First-principles data

Crystal & Space group & System & Method & Result \\
\hline
monoclinic Nb2PdSe6 & C2/m & (100)-plane biaxial strain: -1.5% & r²SCAN+D3(BJ) & longest Se–neighbour distance in the first coordination sphere 2.730 Å; strain perpendicular to the (100) plane 1.013 % \\
orthorhombic Pb3Mg2S3Se2 & Imm2 & - & DFT-HSE06 & longest Se–neighbour distance in the first coordination sphere 2.987 Å \\
monoclinic Pt3TaSe8 & C2/m & under an applied pressure of 6 GPa & r²SCAN+D3(BJ) & longest Se–neighbour distance in the first coordination sphere 2.579 Å; volume change -11.29 % \\
monoclinic Sn2TiS2Te2Se2 & C2/m & (100)-plane biaxial strain: -3% & r²SCAN+D3(BJ) & longest Se–neighbour distance in the first coordination sphere 2.714 Å; strain perpendicular to the (100) plane 3.214 % \\
Hf2Sn3Se10 & C2/m & +1.5% biaxial strain in the (001) plane & r²SCAN+D3(BJ) & longest Se–neighbour distance in the first coordination sphere 2.742 Å; strain perpendicular to the (001) plane -0.893 % \\
ZrTiSe2S2 & P2/m & -0.75% biaxial strain in the (100) plane & HSE06+D3 & longest Se–neighbour distance in the first coordination sphere 2.654 Å; strain perpendicular to the (100) plane 0.330 % \\
triclinic Sb6SeS5 & P1 & under an applied pressure of 2 GPa & r²SCAN+D3(BJ) & longest Se–neighbour distance in the first coordination sphere 3.000 Å; volume change -6.616 % \\
orthorhombic PtLa4Se3 & Cmmm & - & DFT-r2SCAN & longest Se–neighbour distance in the first coordination sphere 3.154 Å \\